Calculated properties

Compound; Symmetry; Case; Method; Remark; Result
YCoAl5; P4/mmm; +2% uniaxial strain along [100]; hybrid DFT (HSE06); without LO-TO splitting; maximum zone-center phonon frequency (no LO-TO splitting) 399 cm-1
Ru; Fmm2; -; EAM (force field); -; energy relative to hcp 120.7 meV atom⁻¹
ordered In0.8Al0.2As0.6Sb0.4; Imm2, no. 44; -; PET-OMat-S (machine-learned potential); -; "G_Hill 23.76 GPa; isotropic Young's modulus in the Voigt–Reuss–Hill (VRH) scheme 60.76 GPa; Poisson's ratio (Voigt–Reuss–Hill average) 0.279; calculated Vickers hardness (empirical relation) 3.588 GPa; vL (polycrystal) 3.888 km/s; transverse acoustic velocity vT in polycrystalline form 2.154 km/s"
PbMg4SeTe4; I4/mmm, no. 139; -; DFT (PBEsol); without LO-TO splitting; maximum zone-center phonon frequency (no LO-TO splitting) 216 cm-1